| crystal | case | method | remark | result |
|---|---|---|---|---|
| wurtzite GaN in which Mg replaces 12.5% of the cations and 4.17% of the N sites are left vacant for charge compensation | unstressed, disorder represented by a single Ga42Mg6N46 quasirandom cell | r2SCAN+rVV10 | - | V/N_cation 23.23 Å³; ratio of lattice constants c/a 1.621; average internal parameter u 0.3796 |
| Y,Sc-codoped polar orthorhombic (Pca2_1) HfO2 with Y on 3.12% and Sc on 3.12% of the cation sites and compensating vacancies on 1.56% of the O sites | cell relaxed to zero stress, single Hf30YScO63 SQS, all units switched together through Pbcm, oxygen penetrating the cation planes | r2SCAN+rVV10 | - | volume per cation site (TS) 32.63 Å³; calculated bandgap (at the transition state) 3.80 eV |
| B-doped polar orthorhombic ZrO2 (Pca2₁) with B on 6.25% of cation sites and charge-compensating vacancies on 1.56% of O sites | 0 GPa, one Zr30B2O63 quasirandom supercell, spatially uniform +P to −P switching, tetragonal pathway | r2SCAN+rVV10 | the band's highest image may be no saddle; the tetragonal structure is distorted | volume per cation site (TS) 33.89 Å³; calculated bandgap (at the transition state) 4.43 eV |
| polar orthorhombic (Pca21) HfO2 with Mg on 3.12% of the cation sites and compensating vacancies on 1.56% of the O sites | (001) film at -2% biaxial strain, one quasi-random Hf31MgO63 cell, lowest unconstrained path found for polarization reversal in 32 formula units | r2SCAN+rVV10 | - | volume per cation site (TS) 32.30 Å³; calculated bandgap (at the transition state) 4.42 eV |
| Mn-doped polar orthorhombic HfO2 (Pca2₁) with Mn on 3.12% of cation sites and charge-compensating vacancies on 1.56% of O sites | σ = 0, Hf31MnO63 SQS (one configuration), lowest path found for P reversal of 32 f.u., no constraint on the path | r2SCAN+rVV10 | - | volume per cation site (TS) 32.88 Å³; calculated bandgap (at the transition state) 2.24 eV |
| orthorhombic ZrO2 (space group Pbca, antipolar) | εxx = εyy = -1% referred to the polar phase's (111) plane, this phase's own lowest-energy orientation | r2SCAN+rVV10 | - | V/N_cation 33.35 Å³; mean biaxial stress (tension positive) -3.2 GPa |
| wurtzite GaN alloyed with Lu at 33.3% of the cation sites | (0001) film, biaxial strain ε = 0%, one quasi-random cation arrangement in a Ga32Lu16N48 cell | r2SCAN+rVV10 | - | V/N_cation 25.69 Å³; ratio of lattice constants c/a 1.567; average internal parameter u 0.3875; mean biaxial stress (tension positive) 0.0 GPa |
| Gd-doped polar orthorhombic HfO2 (Pca2₁) with Gd on 12.5% of cation sites and charge-compensating vacancies on 3.12% of O sites | (001) film, biaxial strain ε = -2%, one quasi-random cation arrangement in a Hf28Gd4O62 cell | r2SCAN+rVV10 | - | V/N_cation 33.17 Å³; average anion off-centering along the polar direction, relative to the fluorite sites 0.248 angstrom; mean biaxial stress (tension positive) -9.1 GPa |
| polar orthorhombic (Pca21) ZrO2 with Sc on 6.25% of the cation sites and compensating vacancies on 1.56% of the O sites | (001) film at -2% biaxial strain, one quasi-random Zr30Sc2O63 cell | r2SCAN+rVV10 | - | V/N_cation 32.99 Å³; average anion off-centering along the polar direction, relative to the fluorite sites 0.286 angstrom; mean biaxial stress (tension positive) -9.6 GPa |
| wurtzite-structure ZnO with 4.17% cation-site occupancy by germanium and 4.17% charge-compensating metal-site vacancies | unstressed, disorder represented by a single Zn44Ge2O48 quasirandom cell | r2SCAN+rVV10 | - | V/N_cation 23.35 Å³; ratio of lattice constants c/a 1.608; average internal parameter u 0.3813 |
| wurtzite Al0.75Sc0.25N with Y on 16.7% of the cation sites | (0001) film at +3% biaxial strain, one quasi-random Al28Sc12Y8N48 cell, uniform polarization reversal through the layered hexagonal structure | r2SCAN+rVV10 | - | volume per cation site (TS) 23.28 Å³; transition-state c/a ratio 1.307; calculated bandgap (at the transition state) 1.71 eV |
| Zn-Ti co-doped wurtzite AlN with 12.5% Zn and 12.5% Ti on the cation sites | σ = 0, Al36Zn6Ti6N48 SQS (one configuration), homogeneous P reversal, wurtzite → h-BN-like → inverted wurtzite | r2SCAN+rVV10 | - | volume per cation site (TS) 20.37 Å³; transition-state c/a ratio 1.297; calculated bandgap (at the transition state) 0.76 eV |
| ZrO2 + 6.25 at.% Ti (cation basis), orthorhombic Pbca, antipolar | in-plane lattice fixed to the polar phase's (111) plane at -3% biaxial strain, most stable orientation of this phase, one Zr30Ti2O64 special quasirandom structure | r2SCAN+rVV10 | - | V/N_cation 32.27 Å³; mean biaxial stress (tension positive) -11.8 GPa |
| antipolar orthorhombic (Pbca) HfO2 with Sm on 12.5% of the cation sites and compensating vacancies on 3.12% of the O sites | stress-free, one quasi-random Hf28Sm4O62 cell | r2SCAN+rVV10 | - | V/N_cation 33.99 Å³ |
| monoclinic P21/c Hf0.5Zr0.5O2 with 3.12% cation-site Ca doping and 1.56% of O sites vacant for charge compensation | in-plane lattice fixed to the polar phase's (111) plane at +3% biaxial strain, most stable orientation of this phase, one Zr16Hf15CaO63 special quasirandom structure | r2SCAN+rVV10 | - | V/N_cation 34.17 Å³; mean biaxial stress (tension positive) 0.7 GPa |
| monoclinic P21/c ZrO2 with 6.25% cation-site La doping and 1.56% of O sites vacant for charge compensation | in-plane lattice fixed to the polar phase's (111) plane at -3% biaxial strain, most stable orientation of this phase, one Zr30La2O63 special quasirandom structure | r2SCAN+rVV10 | - | V/N_cation 34.65 Å³; mean biaxial stress (tension positive) -7.0 GPa |
| tetragonal ZrO2:La,Nb (P42/nmc, 6.25% La and 6.25% Nb relative to all cations) | in-plane lattice fixed to the polar phase's (001) plane at 0% biaxial strain, most stable orientation of this phase, one Zr28La2Nb2O64 special quasirandom structure | r2SCAN+rVV10 | - | V/N_cation 34.53 Å³; mean biaxial stress (tension positive) 1.1 GPa |
| wurtzite AlN in which Zn replaces 18.8% of the cations and 6.25% of the N sites are left vacant for charge compensation | unstressed, disorder represented by a single Al39Zn9N45 quasirandom cell | r2SCAN+rVV10 | - | V/N_cation 21.62 Å³; ratio of lattice constants c/a 1.597; average internal parameter u 0.3876 |
| non-polar orthorhombic (Pbcn) HfO2 with Ce on 6.25% of the cation sites, with the dopants filling adjacent cation planes in turn, normal to the polar phase's b axis | no external stress, supercell composition Hf30Ce2O64 | r2SCAN+rVV10 | - | V/N_cation 36.77 Å³ |
| polar orthorhombic (Pca21) ZrO2 with Gd on 6.25% of the cation sites, Si on 3.12% of the cation sites and compensating vacancies on 1.56% of the O sites | stress-free, one quasi-random Zr29Gd2SiO63 cell | r2SCAN+rVV10 | - | V/N_cation 34.24 Å³; average anion off-centering along the polar direction, relative to the fluorite sites 0.241 angstrom |
| Ga-doped polar orthorhombic Hf0.5Zr0.5O2 (Pca2₁) with Ga on 6.25% of cation sites and charge-compensating vacancies on 1.56% of O sites | (001) thin film, 0% epitaxial strain, one Hf15Zr15Ga2O63 SQS supercell, lowest unconstrained path found for ferroelectric switching of 32 f.u. | r2SCAN+rVV10 | - | volume per cation site (TS) 33.43 Å³; calculated bandgap (at the transition state) 4.03 eV |
| Gd,Ga-codoped polar orthorhombic (Pca2_1) Hf0.5Zr0.5O2 with Gd on 3.12% and Ga on 3.12% of the cation sites and compensating vacancies on 1.56% of the O sites | σ = 0, Hf15Zr15GdGaO63 SQS (one configuration), lowest path found for P reversal of 32 f.u., no constraint on the path | r2SCAN+rVV10 | 4f levels left out | volume per cation site (TS) 33.64 Å³; calculated bandgap (at the transition state) 4.30 eV |
| lanthanum-doped tetragonal Hf0.5Zr0.5O2 (space group P42/nmc) with La on 18.8% of its cation sites and compensating vacancies on 4.69% of its O sites | unstressed, disorder represented by a single Hf13Zr13La6O61 quasirandom cell | r2SCAN+rVV10 | the tetragonal cell is distorted, and is tetragonal only on average; nearer to cubic than to tetragonal | V/N_cation 35.06 Å³ |
| wurtzite AlN with Sc on 50% of the cation sites, with the dopants confined to every second basal plane | stress-free, Al24Sc24N48 cell, uniform polarization reversal through the layered hexagonal structure | r2SCAN+rVV10 | - | volume per cation site (TS) 23.47 Å³; transition-state c/a ratio 1.274; calculated bandgap (at the transition state) 2.51 eV |